DFT results

With r2SCAN, we obtain for quadruple perovskite Ru4Cu3NaO12 a total magnetic moment per atom of 0.30 μB per atom.
Calculations on Rh6Ir2Zn in C2/m with r2SCAN yield an E_f of -0.06 eV atom⁻¹.
With r2SCAN, we obtain for tetragonal RuFe2Ta3 in P4/mmm a theoretical VBM–CBM gap of 0.00 eV.
With r2SCAN, we obtain for Ti6CoSn2 in P-62m a bulk elastic modulus of 118 GPa.
Calculations on BaSr2Ga2Ge2 in Immm with r2SCAN (remark: metallic, and in good metals electrons carry most of the heat) yield an electronic heat conductivity λe at 300 K by the Wiedemann–Franz–Lorenz law of 8.0 W/(m·K), a bulk-to-shear modulus ratio of 1.31, a longitudinal speed of sound of 4.24 km/s, a transverse sound velocity of 2.61 km/s, a mean sound speed of 2.88 km/s, a Debye temperature TD of 280 K and a minimum phonon thermal conductivity of 0.56 W/(m·K).
Calculations on orthorhombic WVNb6 in Amm2 with r2SCAN yield a total magnetic moment per atom of 0.00 μB per atom.
With r2SCAN, we obtain for D03 WTa3 (remark: metallic, and in good metals electrons carry most of the heat) an electronic heat conductivity λe at 300 K by the Wiedemann–Franz–Lorenz law of 71 W/(m·K), a bulk-to-shear modulus ratio of 3.12, a longitudinal speed of sound of 4.35 km/s, a transverse sound velocity of 2.06 km/s, a mean sound speed of 2.32 km/s, a Debye temperature TD of 266 K and a minimum phonon thermal conductivity of 0.70 W/(m·K).
With r2SCAN+rVV10, we obtain for triclinic RbSeS4 in P-1 an average atomic basin volume of rubidium from Bader analysis of 28.0 Å^3, an average atomic basin volume of selenium from Bader analysis of 29.5 Å^3 and an average atomic basin volume of sulfur from Bader analysis of 27.4 Å^3.
Calculations on monoclinic Pt4Ru2W in C2/m with r2SCAN yield an electron occupation of the 5d subshell per tungsten atom of 4.7, a normalized first moment of the occupied W 5d projected density of states about EF of -3.52 eV, an electron occupation of the 4d subshell per ruthenium atom of 7.2, a normalized first moment of the occupied Ru 4d projected density of states about EF of -2.90 eV, an electron occupation of the 5d subshell per platinum atom of 8.9 and a normalized first moment of the occupied Pt 5d projected density of states about EF of -3.98 eV.
Calculations on hexagonal V2Cs3Br9 in P6_3/mmc with r2SCAN+U+rVV10 yield a DOS effective mass md* of the conduction band of 1.2 mₑ, an effective conduction band density of states (300 K) of 3.1e+19 cm^-3, an energy offset of the next same-spin conduction band of 0.00 eV, an energy offset to the CBM of the other spin channel of 1.13 eV, a mh* of 4.3 mₑ and an effective hole mass for density of states calculations of 4.2 mₑ.
Calculations on monoclinic CdAg2SiSe3S in Cm with r2SCAN+rVV10 yield an average net Bader charge per Ag atom of 0.36 e, an average net Bader charge per Cd atom of 0.87 e, an average net Bader charge per Si atom of 2.32 e, an average net Bader charge per Se atom of -0.93 e and an average net Bader charge per S atom of -1.12 e.
With r2SCAN+U, we obtain for MnGaNbO6 in P42nm an electron effective mass in the ab plane of 0.84 mₑ and an electron m* (∥ c) of 1.7 mₑ.
Calculations on monoclinic Ni3CuSe8 in C2/m with r2SCAN yield a theoretical VBM–CBM gap of 0.00 eV.
With r2SCAN, we obtain for tetragonal PtRh2Nb3 in P4/mmm a N(EF) including spin-orbit coupling of 0.79 per eV per atom and a SOC-corrected cohesive energy of 6.32 eV atom⁻¹.
With r2SCAN+rVV10, we obtain for C6H7Cl2N in P-1 a hole mass 22° off [11−1] of 3.7 mₑ and a hole mass 10° off [1−11] of 29 mₑ.
Calculations on LaSeS in P21/c with r2SCAN yield a VB1–VB2 splitting of 0.00 eV.